Co$_{5}$NiPt$_{6}$ (space group #71); r²SCAN + spin-orbit coupling; orbital moments (spins along a, Ni): 0.039 μB
Sr$_{3}$NiOs$_{2}$O$_{9}$ (space group #164), 189Os Mössbauer effect; DFT-r2SCAN; isomer shift against a source of ¹⁸⁹Ir (Os): 0.02 mm/s; quadrupole coupling (Os): -0.74 mm/s; field gradient Vzz (Os): -1.04 ×10²¹ V/m²; field gradient's asymmetry (Os): 0.00
film of CaTiO$_{3}$ (100) on PbSe (110); r²SCAN+rVV10 with HSE06 band edges (remark: this method missed its lab check); conduction offset (film less substrate): 0.62 eV
Mg$_{3}$Ag$_{3}$Au$_{2}$ (space group #47); DFT-r2SCAN; field gradient Vzz (Au): -5.83 ×10²¹ V/m²; field gradient's asymmetry (Au): 0.43; quadrupole coupling size (Au): 77.1 MHz; highest NQR line (Au): 39.7 MHz
full-Heusler Fe$_{2}$NbGa (space group #225); DFT-r2SCAN; Curie Weiss temperature: -863 K
PaI$_{2}$Br (space group #44); r²SCAN+rVV10; mean Bader charge (Pa): 1.86 e; mean Bader charge (I): -0.60 e; mean Bader charge (Br): -0.66 e
film of ZnAs (001) on KTbS$_{2}$ (0001); r²SCAN+rVV10 with HSE06 band edges (remark: 4f levels left out); valence offset (film less substrate): -0.70 eV; conduction offset (film less substrate): -2.93 eV
La$_{8}$AuZn$_{2}$ (space group #12); DFT-r2SCAN; field gradient Vzz (Au): -5.84 ×10²¹ V/m²; field gradient's asymmetry (Au): 0.16; quadrupole coupling size (Au): 77.3 MHz; highest NQR line (Au): 38.8 MHz
Zn$_{4}$B$_{6}$O$_{13}$ (space group #217), V$_{B}$ defect; DFT-HSE06 (remark: further charges may be stable); transition level above valence band (0/-1): 2.38 eV; transition level above valence band (-1/-3): 3.30 eV; transition level below conduction band (-1/-3): 2.18 eV
IrBiSb (space group #14); DFT-r2SCAN; field gradient Vzz (Ir): 16.4 ×10²¹ V/m²; field gradient's asymmetry (Ir): 0.56; quadrupole coupling size (Ir): 323 MHz; highest NQR line (Ir): 169 MHz
FeNi$_{2}$RhN (space group #123); r²SCAN + spin-orbit coupling; orbital moments (spins along c, Fe): 0.069 μB; orbital moments (spins along c, Rh): 0.084 μB; orbital moments (spins along a, Fe): 0.029 μB
ZrTa$_{2}$Ir$_{2}$Ga$_{2}$ (space group #166), 193Ir Mössbauer effect; DFT-r2SCAN; quadrupole splitting (Ir): 1.42 mm/s; field gradient Vzz (Ir): 9.18 ×10²¹ V/m²; field gradient's asymmetry (Ir): 0.00
FrAuPo (space group #51); r²SCAN+rVV10; field gradient Vzz (Au): -39.9 ×10²¹ V/m²; field gradient's asymmetry (Au): 0.40; quadrupole coupling size (Au): 528 MHz; highest NQR line (Au): 271 MHz
Ca$_{8}$Ir$_{2}$Au (space group #8), 197Au Mössbauer effect; DFT-r2SCAN; quadrupole splitting (Au): 1.27 mm/s; field gradient Vzz (Au): 10.4 ×10²¹ V/m²; field gradient's asymmetry (Au): 0.98
Fe$_{2}$O(CO$_{3}$)$_{2}$ (space group #15); r²SCAN + spin-orbit coupling; magnetic anisotropy constant: 0.012 MJ/m³; magnetic anisotropy energy: 0.0051 meV per magnetic atom
ZnMn$_{3}$O$_{10}$ (space group #1); r²SCAN+U+rVV10; other spins edge below the valence band top: 0.34 eV; other spins edge above the conduction band bottom: 0.33 eV
FeNiRh$_{4}$Al$_{2}$ (space group #123); DFT-r2SCAN; resistivity times mean free path along worst axis: 30.6 ×10⁻¹⁶ Ω m²; spin polarisation of current: 82 %
CrMn$_{5}$Co$_{6}$ (space group #71); r²SCAN + spin-orbit coupling; magnetic anisotropy constant: 0.069 MJ/m³; magnetic anisotropy energy: 0.0051 meV per magnetic atom; magnetic anisotropy field: 0.093 T; magnetic hardness parameter: 0.16; bound on the energy product: 132 kJ/m³
YSc$_{2}$AuO (space group #123); DFT-r2SCAN; field gradient Vzz (Y): 0.57 ×10²¹ V/m²
Y$_{8}$NiAg$_{2}$ (space group #8); DFT-r2SCAN; field gradient Vzz (Ni): -7.26 ×10²¹ V/m²; field gradient's asymmetry (Ni): 0.53; quadrupole coupling size (Ni): 28.4 MHz; highest NQR line (Ni): 14.9 MHz; field gradient Vzz (Ag): 3.58 ×10²¹ V/m²; field gradient's asymmetry (Ag): 0.45
Rh$_{2}$MnIn (space group #123); r²SCAN + spin-orbit coupling; orbital moments (spins along c, Rh): 0.000 μB; orbital moments (spins along c, Mn): 0.018 μB; orbital moments (spins along a, Rh): 0.006 μB; orbital moments (spins along a, Mn): 0.018 μB
WPt$_{5}$ (space group #65); DFT-r2SCAN; field gradient's asymmetry (W): 0.59
Pd(001) on LiAlO2(100) (γ-LiAlO2 structure); r²SCAN+rVV10 with HSE06 band edges; electron barrier: 3.43 eV
Sr$_{3}$GaAl (space group #59); DFT-r2SCAN; plasma frequency: 1.88 eV; rms Fermi velocity: 3.44 ×10⁵ m/s; resistivity times mean free path: 52.7 ×10⁻¹⁶ Ω m²; lowest plasma frequency: 1.24 eV; highest plasma frequency: 2.16 eV; resistivity times mean free path along best axis: 37.0 ×10⁻¹⁶ Ω m²